When Mg2Cu3Si (space group R-3m) is calculated with DFT (r2SCAN), the G-modulus is 73.4 GPa, the elastic modulus (E) is 181 GPa, the Poisson's ratio (μ) is 0.23, the crystallographic density Dx is 5.30 g/cm³, the bulk modulus is 111 GPa and the universal elastic anisotropy (AU) is 0.15. When cubic ordered Mg₀.₅Zn₀.₅Cu (space group Fm3̄m) is calculated with DFT (r2SCAN), the G-modulus is 40.0 GPa, the elastic modulus (E) is 106 GPa, the Poisson's ratio (μ) is 0.33, the crystallographic density Dx is 6.65 g/cm³, the bulk modulus is 102 GPa and the universal elastic anisotropy (AU) is 4.9. When Ru2SbAs3 (space group Pm) is calculated with DFT (r2SCAN), the G-modulus is 107 GPa, the elastic modulus (E) is 259 GPa, the Poisson's ratio (μ) is 0.21, the crystallographic density Dx is 8.42 g/cm³, the bulk modulus is 148 GPa and the universal elastic anisotropy (AU) is 0.47. When orthorhombic DyRuSi (dysprosium ruthenium silicide) (space group Pnma) is calculated with DFT (r2SCAN), the G-modulus is 57.1 GPa, the elastic modulus (E) is 151 GPa, the Poisson's ratio (μ) is 0.32, the crystallographic density Dx is 9.12 g/cm³, the bulk modulus is 141 GPa and the universal elastic anisotropy (AU) is 0.69. When monoclinic Ag₃F₅ (silver fluoride) (space group C2/m) is calculated with DFT (r2SCAN), the G-modulus is 12.4 GPa, the elastic modulus (E) is 34.9 GPa, the Poisson's ratio (μ) is 0.41, the crystallographic density Dx is 5.83 g/cm³, the bulk modulus is 61.0 GPa and the universal elastic anisotropy (AU) is 1.6. We ran DFT (r2SCAN) on monoclinic Mo₂Ni₆Rh intermetallic (space group C2/m) and found that its G-modulus is 103 GPa, its elastic modulus (E) is 272 GPa, its Poisson's ratio (μ) is 0.32, its crystallographic density Dx is 10.1 g/cm³, its bulk modulus is 254 GPa and its universal elastic anisotropy (AU) is 0.87. When hexagonal BaCa₂Ga₂Al₃ intermetallic (space group P6₃/mmc) is calculated with DFT (r2SCAN), the G-modulus is 35.6 GPa, the elastic modulus (E) is 85.9 GPa, the Poisson's ratio (μ) is 0.21, the crystallographic density Dx is 3.75 g/cm³, the bulk modulus is 48.8 GPa and the universal elastic anisotropy (AU) is 0.01. We ran DFT (r2SCAN) on rhombohedral CrAu₄Zn₃ intermetallic (space group R3̄m) and found that its G-modulus is 23.0 GPa, its elastic modulus (E) is 65.1 GPa, its Poisson's ratio (μ) is 0.42, its crystallographic density Dx is 13.5 g/cm³, its bulk modulus is 130 GPa and its universal elastic anisotropy (AU) is 7.3.